## polar orthorhombic HfO$_{2}$ (space group 29) with cation-site Sc at 12.5% and compensating O vacancies on 3.12% of the O sublattice, single-domain (001) epitaxial film at +2% in-plane biaxial strain, single Hf$_{28}$Sc$_{4}$O$_{62}$ SQS, 1 ∥ long axis, 3 ∥ polarization defined relative to the fluorite phase
r²SCAN+rVV10 results
remark: not checked against measurements
C11: 273 GPa
C22: 364 GPa
C33: 359 GPa
C23: 110 GPa
C13: 80 GPa
C12: 83 GPa

## amorphous In-Ga-Zn oxide (In:Ga:Zn = 1:3:2), O atom (neighbours Ga at 1.84 Å (which has 4 O), In at 2.12 Å (5 O), In at 2.30 Å (5 O); 2.86 Å from the defect) at an O vacancy (charge +1; the missing O was bonded to 2 In, 1 Ga and 1 Zn; nearest metals In at 1.7 Å, Ga at 1.8 Å, Zn at 2.6 Å, In at 2.6 Å and Ga at 3.7 Å)
DFT (r2SCAN) results
remark: not checked against measurements; a learned potential made the glass; this form is never the stable one in HSE06
A$_{iso}$(¹⁷O): -33.9 MHz
¹⁷O hyperfine principal value (smallest in magnitude): -22.8 MHz
¹⁷O hyperfine coupling A$_{yy}$ (intermediate-magnitude principal value): -23.0 MHz
largest-magnitude principal value of the ¹⁷O hyperfine tensor: -55.9 MHz

## layered hexagonal (held flat) ZnO with Na on 25% of the cation sites and Ga on 25% of the cation sites, stress-free, one quasi-random Zn24Na12Ga12O48 cell
DFT (r2SCAN) results
remark: not checked against measurements
total energy difference with respect to the wurtzite phase: 54.5 meV per formula unit

## gaseous MoSF3, name: trifluorosulfidomolybdenum
binary-encounter-Bethe (BEB) theory on Hartree-Fock orbitals with an ωB97M-V threshold results
remark: not checked against measurements; Hartree-Fock's electronic state may differ from DFT's
electron-impact TICS at 70 eV: 8.90 Å²
electron-impact TICS at 100 eV: 9.25 Å²
electron-impact TICS at 200 eV: 8.11 Å²
electron-impact TICS at 500 eV: 5.19 Å²
electron-impact TICS at 1000 eV: 3.26 Å²

## La-doped rutile TiO$_{2}$ with 2 La replacing Ti and 1 O vacancy per 8 formula units, most stable configuration found, (110)-oriented film, -2% in-plane biaxial strain, P1 symmetry
r²SCAN+rVV10 results
remark: not checked against measurements; the rutile cell is probably only metastable; the rutile cell is partly reconstructed; for one orientation of the dopants
ECoN(La): 5.7
maximum La displacement from the ideal position: 0.83 Å
maximum O displacement from the ideal position: 0.75 Å

## AlN, Al interstitial (Al$_{i}$), charge 0, spin 1/2, about Cs symmetry, nucleus: Al with 3 N at 1.85 to 2.00 Å and 6 Al at 2.30 to 2.57 Å, part of the defect, 2.3 Å from the atom with the most spin
PBEsol on HSE06 geometries results
remark: the isotropic part lacks core polarization
isotropic hyperfine parameter a for ²⁷Al: 17.4 MHz
axial hyperfine coupling constant b of ²⁷Al with A∥ = a + 2b: 17.3 MHz

## o-HfO$_{2}$ (Pca2$_{1}$), Al on the Hf site next to the O vacancy (AlHf–VO), ground-state configuration in each charge state
hybrid DFT (HSE06) results
remark: the supercell may bias an open shell's anisotropy; not checked against measurements
hydrostatic strain-induced shift in formation energy for charge state q = 0 at ΔV/V = -1.5%: -157 meV
hydrostatic strain-induced shift in formation energy for charge state q = 0 at ΔV/V = +1.5%: 131 meV
strain-induced shift in formation energy under -2% in-plane biaxial strain on (001), charge state q = 0: -254 meV
strain-induced shift in formation energy under +2% in-plane biaxial strain on (001), charge state q = 0: 54 meV
ΔE$_{f}$ (q = 0) at -1% strain under uniaxial stress along [100]: -15 meV
ΔE$_{f}$ (q = 0) at +1% strain under uniaxial stress along [100]: -6 meV

## wurtzite GaN doped with 8.33% Y on the cation sites, (0001) film with ε$_{xx}$ = ε$_{yy}$ = -3% in the film plane, one Ga$_{44}$Y$_{4}$N$_{48}$ SQS supercell, all dipoles reversed together via the layered hexagonal structure
r²SCAN+rVV10 results
P$_{sp}$ (half the switching charge along c): 141.0 μC cm⁻²
mean displacement of the anion sublattice relative to the cation sublattice: 1.383 Å
anion effective charge Z$_{eff}$ averaged over its displacement: -2.88 e

## a free-standing (001) film of 8 cation layers cut from polar orthorhombic (Pca21) ZrO2, polar axis c, in-plane lattice relaxed, with areas as cut, bare, faces named by its polarization as cut
r²SCAN+rVV10 results
remark: not checked against measurements; the film left that phase as it relaxed, and what it became depends on the search
effective co-ordination number of cation layer 7, counting inwards from the face with positive bound polarisation charge: 6.1
effective co-ordination number of cation layer 8, counting inwards from the face with positive bound polarisation charge: 4.9

## amorphous In-Zn-O with In:Zn = 1:5, O atom (bonded to 4 Zn; 3.27 Å from the defect) (the lower in coupling of 2 such) at an O vacancy (charge +2; the missing O was bonded to 4 Zn; nearest metals Zn at 1.9 Å, Zn at 2.3 Å, Zn at 2.3 Å, Zn at 2.6 Å and Zn at 3.1 Å)
LAK on r²SCAN geometries results
remark: such values missed their lab check; a learned potential made the glass
electric quadrupole coupling constant C_Q of the O-17 nucleus: -1.96 MHz

## gas-phase dissociation Ru(EtCp)Me(CO)2⁻ → Ru(EtCp)Me(CO)⁻ + CO
ωB97M-V//ωB97X-D3(BJ) results
remark: not checked against measurements
dissociation energy at 0 K: 0.71 eV

## (Be, Si)-codoped w-AlN with Be on 12.5% and Si on 12.5% of cation sites, 0 GPa, Al$_{36}$Be$_{6}$Si$_{6}$N$_{48}$ quasirandom supercell, single configuration
hybrid DFT (HSE06) results
remark: the same calculation in r2SCAN+rVV10 missed its lab check
high-frequency dielectric constant perpendicular to the c axis: 4.20
ε$_{∞}$ parallel to c: 4.39